Calculated properties

* an N vacancy near the interface of SiO2 on Si3N4, 5.0 Å into the amorphous Si3N4 from interface 2, at a site bonded to 3 Si: TASK (remark: one site in one model; a metastable level in HSE06; the glass itself may hold the carrier; the same calculation in HSE06 missed its lab check) 0/-1 CTL referenced to the VBM of amorphous Si₃N₄ 0.33 eV
* Ti(OMe)4 adsorbed on bare Rh(111), non-dissociative adsorption, θ = 1.01 nm⁻²: vdW-DF2 (remark: the same calculation in r2SCAN+rVV10 missed its lab check; counts from the monomer, though the vapour can be largely dimers) adsorption energy E_ads (negative = exothermic) -1.17 eV
* reaction SiH* → H* + Si* on Ru/Si-terminated CsCl-type RuSi(110): r2SCAN+rVV10//rev-vdW-DF2 (remark: not checked against measurements) ΔEr (each adsorbed species calculated separately) 0.28 eV
* hydroxylated monoclinic ZrO2(-111), with 4.5 bridging OH per nm², reaction O-H* + InMe3 → O-InMe2* + CH4 (first ligand exchange), 1.33 nm² cell: rev-vdW-DF2//r2SCAN+rVV10 (remark: not checked against measurements; includes a rearrangement of the surface) pre-reaction adsorption energy (negative = energetically favorable) -1.07 eV